## Co2BaB2 (I4/mmm, no. 139)
DFT (r2SCAN) results
DOS within ~0.4 eV of EF: 0.379 states/eV per atom

## IrMn5 (P-62m, no. 189), (10-10) face, 3.8 Å thick film
DFT (PBEsol) results
remark: doubtful
DOS within ~0.2 eV of EF: 1.410 states/eV per atom
DOS spin polarization near EF: 23.02 %
largest on-site spin moment: 2.025 Bohr magnetons

## ScK2CsP2O8 (P-3m1, no. 164), neutral missing P atom, 28 atoms per supercell
r²SCAN+rVV10 results
remark: doubtful: the cell's symmetry or starting geometry may have kept it from a lower structure
net spin magnetic moment per cell: 5 Bohr magnetons
largest on-site spin moment: 1.712 Bohr magnetons

## Hg6BeTe7 (R3, no. 146), neutral missing Te atom (site 2 of 3), 28-atom supercell, referenced to the pure elements
hybrid DFT (HSE06) results
remark: doubtful: it includes the strain energy of another functional's geometry
E_form: 2.2 eV

## Ni2PtMo (I-4m2, no. 119), (100) face, 7.3 Å thick film
DFT (r2SCAN) results
average nearest-neighbour interatomic distance: 2.498 Å
vertical distance between the film's topmost and bottommost nuclei: 5.430 Å
separation of the closest pair of atoms: 2.425 Å

## Ga4Zn3Ba (P4/mmm, no. 123), Pb substituting for Ga, on 1 of 16 sublattice sites
DFT (PBEsol) results
DOS within ~0.4 eV of EF: 0.360 states/eV per atom

## delafossite copper aluminum oxide (R-3m, no. 166), Zn substituting for Al, on 1 of 7 sublattice sites
r²SCAN+D3(BJ)-ATM results
remark: doubtful: it includes the strain energy of another functional's geometry
substitutional energy: 4.9 eV

## Tl2MgSiTe4 (I-42m, no. 121)
DD-PBE0 results
theoretical widest band gap in the vicinity of the Fermi level: 0.846 eV
theoretical energy gap between occupied and unoccupied states: 0.846 eV

## K2SiH6 (potassium hexahydridosilicate) (P-3m1, no. 164), (11-20) face, 10.6 Å thick film
hybrid DFT (HSE06) results
theoretical energy gap: 2.4 eV

## Al3Pt12Nb (P4/mmm, no. 123), Cd substituting for Al (site 2 of 2), on 1 of 6 sublattice sites
DFT (r2SCAN) results
lattice parameter a: 3.933 Å
lattice parameter c: 15.65 Å
average bond length at the dopant site (12 nearest neighbors): 2.819 Å
change in average atomic volume: 1.043 %

## FePd2Cu (P4/mmm)
SOGGA11 results
DOS within ~0.4 eV of EF: 0.769 states/eV per atom
DOS spin polarization near EF: -39.99 %
largest on-site spin moment: 2.902 Bohr magnetons

## Nb3S (Pm-3n, no. 223)
M06-SX results
theoretical energy gap: 0.0 eV

## Sc5Te3 (P63/mcm)
AM05 results
remark: doubtful: it includes the strain energy of another functional's geometry
formation enthalpy: -0.9 eV per atom

## MgHf3Pd4 (P4/mmm), neutral Pd vacancy, 32-atom cell
DFT (r2SCAN) results
DOS within ~0.4 eV of EF: 0.765 states/eV per atom

## YSc2Ni3 (P4/mmm), (110) surface, 4.5 Å film
DFT (LDA) results
remark: doubtful: it includes the strain energy of another functional's geometry
E_surf: 1.3 J/m^2

## Pu2O2S (plutonium(III) oxysulfide) (P-3m1, no. 164)
HSE03 results
theoretical energy gap between occupied and unoccupied states: 0.034 eV
largest on-site spin moment: 4.929 Bohr magnetons

## AlScGe (I4/mmm, no. 139), Si substituting for Ge, on 1 of 10 sublattice sites
DFT (PBEsol) results
substitutional energy: 0.1 eV

## PdRh (P3m1, no. 156), (11-20) face, 9.5 Å thick film
DFT (r2SCAN) results
E_surf: 2.1 J/m^2

## A15 AuZr3, Pd substituting for Au, on 1 of 8 sublattice sites
DFT (r2SCAN) results
substitutional energy: 0.3 eV

## MoBaF6, thin film exposing the (11-20) face, ~11 Å thick, indexed on the ordered crystal's axes, outermost F replaced by H
DFT (PBEsol) results
largest on-site spin moment: 1.306 Bohr magnetons

## V5Ti (C2/m, no. 12), (110) face, 14.5 Å thick film
r²SCAN+rVV10 results
remark: doubtful: it includes the strain energy of another functional's geometry
E_surf: 2.8 J/m^2

## Sr2FeNbO6 (strontium iron niobate) (P21/c, no. 14)
HISS results
remark: not the ground state
net magnetic moment μ: 0.5 Bohr magnetons per atom

## Cu2GeS3 (copper germanium sulfide) (Imm2, no. 44), Bi substituting for Ge, on 1 of 5 sublattice sites
DFT (r2SCAN) results
DOS within ~0.4 eV of EF: 0.298 states/eV per atom

## La4PoTe3 (Pm-3m, no. 221)
BEEF-vdW results
DOS within ~0.4 eV of EF: 0.948 states/eV per atom
mixing enthalpy with respect to Fm-3m LaPo and Fm-3m LaTe: 6.309 meV/atom

## AuPtTi (I4mm, no. 107), neutral Ti-on-Au antisite, 27 atoms per supercell
DFT (r2SCAN) results
average outward movement of the atoms coordinating the defect site: -0.021 Å
maximum host-atom displacement Δr_max: 0.291 Å

## Sn2TiS6, Nb substituting for Ti in a sheet, on 1 of 4 sublattice sites
DFT (PBEsol) results
theoretical widest band gap in the vicinity of the Fermi level: 0.316 eV
theoretical energy gap between occupied and unoccupied states: 0.000 eV

## Mo4W2C5Si (P3m1, no. 156)
hybrid DFT (HSE06) results
c33: 776.9 GPa
c44: 277.3 GPa
Hill-averaged Poisson ratio: 0.240

## Pt2PdSrO6 (Cmmm, no. 65), Ni substituting for Pd, on 1 of 4 sublattice sites
DFT (r2SCAN) results
theoretical widest band gap in the vicinity of the Fermi level: 0.244 eV
theoretical energy gap between occupied and unoccupied states: 0.244 eV

## AgYSSe (R-3m, no. 166), (0001) face, 10.9 Å thick film
r²SCAN+D3(BJ) results
E_surf: 0.5 J/m^2

## ZrHf2C2N (P-3m1, no. 164), (10-10) face, 11.3 Å thick film
r²SCAN+SOC results
WF: 4.5 eV

## YLu2Sc3Pd6 (Immm)
PET-OMAD-S (machine-learned potential) results
Voigt–Reuss–Hill shear modulus: 29.33 GPa
VRH-averaged elastic modulus E: 80.48 GPa
highest Gamma-point phonon wavenumber of the calculated cell: 216.6 cm^-1
mixing enthalpy with respect to Fm-3m YScPd2 and Fm-3m LuScPd2: 2.900 meV/atom
Hill-averaged Poisson ratio: 0.372
speed of sound (longitudinal, polycrystalline): 4.009 km s⁻¹

## ordered WGe0.5Si1.5 (Immm, no. 71), (010) face, 11.9 Å thick film
DFT (LDA) results
remark: doubtful: it includes the strain energy of another functional's geometry
E_surf: 2.6 J/m^2